Calculated properties

Formula & System & Functional & Remark & Fermi-level-referenced Al 2p binding energy (calibrated with one measured line) [eV] \\
\hline
amorphous Al$_{2}$O$_{3}$ sandwiched between TaN(001) electrodes with 4.8 additional O atoms/nm² & Al atom (bonded to 5 O at 1.75 to 1.99 Å; bonded to the added O; 3.8 Å into the amorphous Al2O3 from the electrode's outer plane) at interstitial O (2.0 Å into the amorphous Al2O3 from the electrode's outer plane) in a stack & r²SCAN ΔSCF & atoms' shifts narrowly missed their lab check; one small model of the interface; the stack has a lower, rebuilt form; includes a wider rearrangement of the stack; atoms move off their sites; the oxide's binding energies are probably too high & 74.63 \\
a-Al$_{2}$O$_{3}$ with Mo(110) top and bottom electrodes & Al atom (bonded to 4 O at 1.83 to 2.01 Å and 2 Mo at 2.80 to 3.14 Å; 2.4 Å into the amorphous Al2O3 from the electrode's outer plane) in a stack & r²SCAN ΔSCF & atoms' shifts narrowly missed their lab check; one small model of the interface; the stack has a lower, rebuilt form; the oxide's binding energies are probably too high & 74.16 \\